Computed values

AlN(0001) slab with three F adatoms per four first-layer Al atoms, surface Al atom (bonded to F and 3 N; 1.7 Å below the adsorbate-free surface's top heavy atom; one of 3 alike) beside intact adsorbed AlMe3, adsorption density 1.00 nm⁻²; r2SCAN ΔSCF on r2SCAN+rVV10 geometries (remark: its lab check passed, but had no case like this; the slab has an unscreened polarization field; a bond of the surface opens); final-state (screening) contribution to the Al 2p3/2 binding energy shift from the substrate line 0.40 eV